First-principles data

compound & space group & system & functional & remark & result & experiment \\
\hline
TiPt₂Te₂Se₄ & - & 2D form & PBEsol & doubtful: the gap is so narrow that the bands may be inverted & hole eff. mass (directional harmonic avg.) 0.457 m0 & - \\
GeBiSbTe4 & Cm & sheet, 2 layers & rev-vdW-DF2 & - & cleavage energy Ecl 0.4 J/m^2 & - \\
cubic PdCd₃ & Pm3̄m, #221 & Co substitutional on Pd, 1 in 8 & PBEsol & - & cell parameter a 4.150 angstrom; average distance from the dopant site to its 12 nearest neighbors 2.902 angstrom; relative change in volume per atom -0.677 % & - \\
ZrGa2-type TiAl₂ & - & (010) surface plane, 6.0 Å film & LDA & - & γ_surf 1.9 J/m^2 & - \\
phi-AgIn₂ & I4/mcm, #140 & (101) surface plane, 6.5 Å film & revPBE & - & workfunction 3.9 eV & - \\
Ga2AlSb3 & Imm2 & (100) surface, 4.4 Å film & PBE & - & average nearest-neighbour interatomic distance 2.644 angstrom; geometric slab thickness excluding atomic radii 2.827 angstrom; minimum nearest-neighbour distance 2.642 angstrom & - \\
ordered Sb₂Se₁.₅Te₁.₅ & - & As substitutional on Se (6-fold site) in a sheet, 1 in 6 & LDA & doubtful & total spin moment per cell 0.306 μB; maximum local spin moment 0.025 μB & - \\
scheelite-type HfGeO₄ & - & - & PBEsol & - & cell parameter a 4.843 angstrom; cell length c 10.44 angstrom; calculated density 8.551 g/cm³; average distance from Hf to its 8 nearest neighbors 2.176 angstrom & a = 4.862 Å (scheelite, X-ray diffraction) \\
Bi2SSeTe & - & sheet & LDA & - & CBM effective mass 0.10 m0 & - \\
CoAuSi2 & Pmn21 & - & PBE & - & average DOS within approximately ±0.2 eV of the Fermi level 0.351 states/eV per atom & - \\
thenardite (Na₂SO₄) & - & neutral Na self-interstitial, 42-atom cell, from the pure elements & PET-OMat-S (machine-learned potential) & - & E_f 0.1 eV & - \\
rhombohedral graphite (C) & - & neutral monovacancy, 32-atom cell, from the pure elements & rev-vdW-DF2 & - & E_f 7.9 eV & C (graphite, P63/mmc): vacancy formation energy 7 eV \\